1. (010) ScLuY2O6 surface (No. 14), slab thickness = 5.5 Å: MACE-MPA-0 (machine-learned potential) γ_surf 1.3 J m⁻²
2. (100) PtWNb6 surface (No. 139), slab thickness = 6.9 Å: DFT (PBEsol) γ_surf 2.6 J m⁻²
3. (110) Al5Ni3Pt2 surface (No. 10), slab thickness = 8.2 Å: PET-OMAD-S (machine-learned potential) γ_surf 1.9 J m⁻²
4. (11-20) Ga2PdPtZr2 surface (No. 187), slab thickness = 4.5 Å: hybrid DFT (HSE06) (remark: doubtful: it includes the strain energy of another functional's geometry) γ_surf 1.7 J m⁻²
5. (10-10) PtCo surface (No. 164), slab thickness = 4.6 Å: MACE-MPA-0 (machine-learned potential) γ_surf 1.8 J m⁻²
6. (100) Ti2Te3 surface (No. 12), slab thickness = 12.0 Å: PET-OMAD-S (machine-learned potential) γ_surf 0.2 J m⁻²
7. (101) Zn5TiZr4 surface (No. 123), slab thickness = 12.7 Å: DFT (r2SCAN) γ_surf 2.0 J m⁻²
8. (100) BiPd7Te2 surface (No. 139), slab thickness = 8.7 Å: DFT (r2SCAN) γ_surf 0.5 J m⁻²